First-principles data

Compound & Case & Method & Remark & Result \\
\hline
Al$_{2}$O$_{3}$(0001) (α phase, clean surface) & surface Al atom (bonded to 3 O, and to N of the adsorbate; 0.3 Å above the adsorbate-free surface's top heavy atom; one of 3 alike) beside intact adsorbed Zr(NMe2)4, surface coverage 0.73 nm⁻² & HSE06 ΔSCF on r2SCAN+rVV10 geometries & its lab check passed, but had no case like this & Al 2p3/2 chemical shift referenced to the substrate's own Al 2p3/2 line -0.59 eV \\
bare RuAl (110) substrate & surface Al atom (bonded to 6 Ru and 3 Al, and to Co of the adsorbate; level with the adsorbate-free surface's top heavy atom) beside intact adsorbed CoCp(CO)2, surface coverage 1.00 nm⁻² & RPBE ΔSCF on r2SCAN+rVV10 geometries & its lab check passed, but had no case like this & Al 2p3/2 chemical shift referenced to the substrate's own Al 2p3/2 line 0.20 eV \\
bare NiAl(110) & surface Al atom (bonded to 6 Ni and 4 Al, and to Cl of the adsorbate; level with the adsorbate-free surface's top heavy atom; one of 4 alike) beside reacted Cl2 (split into 2 × Cl (on Al and Ni)), coverage 1.08 per nm² & RPBE ΔSCF on r2SCAN+rVV10 geometries & its lab check passed, but had no case like this; other products may be lower & Al 2p3/2 chemical shift referenced to the substrate's own Al 2p3/2 line 0.17 eV \\
AlN(0001), with three F for every four top Al atoms & surface Al atom (bonded to 3 N and F; 1.8 Å below the adsorbate-free surface's top heavy atom) beside reacted AlCl3 (split into AlCl2 (on Al and F) and Cl (on Al)), coverage 1.00 per nm² & PBEsol ΔSCF on r2SCAN+rVV10 geometries & its lab check passed, but had no case like this; the slab has an unscreened polarization field; the slab's own field lowers the top's lines by roughly 0.55 eV against the substrate's; other products may be lower & Al 2p3/2 chemical shift referenced to the substrate's own Al 2p3/2 line 0.85 eV \\
gaseous trimethoxoaluminium (Al(OMe)3) & Al atom (bonded to 3 O), molecule in vacuo & RPBE ΔSCF on r2SCAN+rVV10 geometries & its lab check passed, but lacked some of these elements & Al 2p3/2 BE shift from Al with 3 bonded Cl neighbors in AlCl$_{3}$ vapor -2.27 eV \\
β-Si3N4(0001) with 6.0 F and 6.0 NH per nm² & Al atom (in C4H10AlO; bonded to O and C, and to 2 F of the surface) of reacted AlMe2(OiPr) (split into C4H10AlFO (with F from the slab, on F) and CH3 (on Si)), surface coverage 0.67 nm⁻² & HSE06 ΔSCF on r2SCAN+rVV10 geometries & not checked against measurements; other products may be lower & Al 2p3/2 core-electron binding energy shift (ΔCEBE) from Al attached to O and 2 C in gaseous (CH3)2AlOCH(CH3)2 -0.06 eV \\
α-cristobalite SiO2(101) with 4.9 single silanols per nm² & Al atom (in AlCl3HHfO2; bonded to 2 O, and to 2 O of the surface) of the adsorbed product of the step Al-O-H* + HfCl4 → Al-O-HfCl3* + HCl (earlier: AlMe3 monomer binds at O-H and loses Me as CH4, then H2O replaces the grafted group's Me with OH, releasing CH4 (twice)), coverage 0.61 per nm² & HSE06 ΔSCF on r2SCAN+rVV10 geometries & not checked against measurements; the product may have lower forms & Al 2p3/2 binding energy shift relative to Al bonded to 3 C in gas-phase trimethylaluminum 0.92 eV \\
half-monolayer (2×1) phase of O in triply coordinated sites on Mo(110) & Al atom (in C2H6Al; bonded to 2 C, and to 2 O of the surface) of reacted AlMe3 (split into C2H6Al (on O) and CH3 (on Mo)), surface coverage 0.89 nm⁻² & PBEsol ΔSCF on r2SCAN+rVV10 geometries & not checked against measurements; other products may be lower & core-level Al 2p3/2 binding-energy shift (relative to Al bonded to 3 C in gaseous AlMe3, after adding the adsorbate-free surface's work function) -1.08 eV \\